Computed values

## calcium platinum gallium arsenide (Ca₂Pt₇GaAs₃) (I-4m2)
r2SCAN meta-GGA results
width of hyperbolic range: 0.00 eV
mean interband ε2 from 800 to 2500 nm: 35

## Ca-Pd-Ag compound Ca₄Pd₃Ag₂ (C2/m)
r2SCAN meta-GGA results
width of hyperbolic range: 0.00 eV
mean interband ε2 from 800 to 2500 nm: 27

## LaNiSi (P-6m2)
r2SCAN meta-GGA results
width of hyperbolic range: 0.12 eV
mean interband ε2 from 800 to 2500 nm: 40

## Sc2InSe (R3m)
r2SCAN meta-GGA results
width of hyperbolic range: 0.00 eV
mean interband ε2 from 800 to 2500 nm: 26

## Sr₂Rh₂As₂N (C2/m)
r2SCAN meta-GGA results
width of hyperbolic range: 0.00 eV
mean interband ε2 from 800 to 2500 nm: 24

## Rh-Ga-Sn compound RhGaSn₃ (C2/m)
r2SCAN meta-GGA results
width of hyperbolic range: 0.00 eV
mean interband ε2 from 800 to 2500 nm: 46

## Sr2Pd3Sn (R-3m)
r2SCAN meta-GGA results
width of hyperbolic range: 0.00 eV
mean interband ε2 from 800 to 2500 nm: 36

## CaCu4Ag8 (I4/mmm)
r2SCAN meta-GGA results
width of hyperbolic range: 0.00 eV
mean interband ε2 from 800 to 2500 nm: 32